compound; symmetry; case; functional; remark; result
Fe5Ni6Ge(001); Immm, no. 71; 15.7 Å thick layer; hybrid DFT (HSE06); doubtful; spin polarization near the Fermi level -26.93 %
IrPd7; Fm-3m, no. 225; Co substitutional on Ir, sublattice concentration 1/4; DFT (LDA); -; "spin polarization near the Fermi level -5.45 %; total spin moment per cell 2.962 μB; maximum local spin moment 1.943 μB"
Ru5Co; P-3m1; Ag substituting for Ru (site 5 of 5), 10% Ag; HSEsol; doubtful: the cells may be in different spin or electronic states, so their differences needn't come from the stated change; "spin polarization near the Fermi level -0.03 %; total spin moment per cell 5.191 μB"
EuCuSb; P6_3/mmc, no. 194; Pb substitutional on Sb, sublattice concentration 1/8; hybrid DFT (HSE06); -; "spin polarization near the Fermi level 12.46 %; total spin moment per cell 55.99 μB; maximum local spin moment 6.986 μB"
copper(II) oxide (CuO); P4_2/mmc, no. 131; vanadium substitutional on Cu, sublattice concentration 1/16; DFT (r2SCAN); -; "spin polarization near the Fermi level 23.46 %; total spin moment per cell 1.485 μB; maximum local spin moment 1.373 μB"
SrMoF6; Fm-3m, no. 225; neutral Mo monovacancy, simulation box of 32 atoms; DFT (r2SCAN); doubtful: the run may have ended in a false, metastable or unconverged electronic or spin state; "spin polarization near the Fermi level 99.99 %; total spin moment per cell 2 μB; maximum local spin moment 0.843 μB"
Mn2V3O8; C2/m, no. 12; neutral Mn on the vanadium site (site 1 of 2), simulation box of 26 atoms; r2SCAN+rVV10; -; "spin polarization near the Fermi level 98.64 %; total spin moment per cell 28 μB; maximum local spin moment 4.239 μB"
Ta2WVS8; P-6m2, no. 187; P substitutional on S (site 4 of 4), sublattice concentration 1/24; rVV10; doubtful; "spin polarization near the Fermi level -10.05 %; total spin moment per cell 4.802 μB"
RhCoCu2Al6; P3m1, no. 156; neutral Co on the Al site (next to 6 Al, 4 Cu and 1 Rh), simulation box of 30 atoms; hybrid DFT (HSE06); -; "spin polarization near the Fermi level -22.16 %; total spin moment per cell 4.757 μB; maximum local spin moment 2.023 μB"
ScVF6; Fm-3m, no. 225; neutral vanadium on the Sc site, simulation box of 32 atoms; r2SCAN+rVV10; doubtful: the run may have ended in a false, metastable or unconverged electronic or spin state; spin polarization near the Fermi level 100 %
Hf2VS4Te2; C2/m, no. 12; two-dimensional (2D) nanosheet, layer count 2; r2SCAN+D3(BJ); -; "spin polarization near the Fermi level 66.23 %; maximum local spin moment 1.571 μB"
Co5Cu2; Immm; (100) surface, 4.9 Å film; DFT-PBEsol; doubtful; spin polarization near the Fermi level -63.51 %
MnCoPtAl; F-43m; (110) surface, 4.2 Å film; DFT-PBEsol; doubtful; spin polarization near the Fermi level -16.45 %
NiCu3Al; R3m, no. 160; -; MS1; doubtful; spin polarization near the Fermi level -25.05 %
FePtPdNi5; Amm2, no. 38; Au substitutional on Pt, sublattice concentration 1/4; DFT (r2SCAN); doubtful: the average over energy may be far from the value at the Fermi level itself, and can even change the other way; spin polarization near the Fermi level -67.11 %
HfNbSn2S8; P3m1, no. 156; vanadium substitutional on Sn (site 2 of 2), sublattice concentration 1/6; TM; doubtful; "spin polarization near the Fermi level -24.38 %; total spin moment per cell 0.799 μB"
Ba3ZrRu2O9; P6_3/mmc, no. 194; Mn substitutional on Ru, sublattice concentration 1/4; DFT (r2SCAN); -; "spin polarization near the Fermi level -68.86 %; total spin moment per cell 1 μB; maximum local spin moment 2.595 μB"
CrAg8; I4/mmm, no. 139; -; DFT-PBEsol; doubtful; spin polarization near the Fermi level -3.60 %
Ti2Co3Ni; R-3m, no. 166; Hf substitutional on Ti, sublattice concentration 1/8; hybrid DFT (HSE06); -; "spin polarization near the Fermi level -19.84 %; total spin moment per cell 9.579 μB; maximum local spin moment 1.910 μB"
Cd4FeOSe4; I-4; -; DFT (r2SCAN); -; "spin polarization near the Fermi level -96.77 %; maximum local spin moment 3.438 μB"
Rb2OsF6; P-3m1, no. 164; neutral F self-interstitial, simulation box of 27 atoms; r2SCAN+rVV10; -; "spin polarization near the Fermi level -97.21 %; total spin moment per cell 5 μB; maximum local spin moment 1.223 μB"
Ba2ScIrO6; Fm-3m; Br substituting for O, 1 in 18; DFT-PBEsol; doubtful: the cells may be in different spin or electronic states, so their differences needn't come from the stated change; "spin polarization near the Fermi level -18.01 %; total spin moment per cell 2.541 μB; maximum local spin moment 0.684 μB"
LiTl2TiCl6; R-3, no. 148; neutral Li monovacancy, simulation box of 40 atoms; hybrid DFT (HSE06); -; "spin polarization near the Fermi level 43.42 %; total spin moment per cell 3 μB; maximum local spin moment 0.853 μB"
AuCu3-type USn3(111); -; 5.2 Å thick layer; HLE17; not the ground state; spin polarization near the Fermi level 18.07 %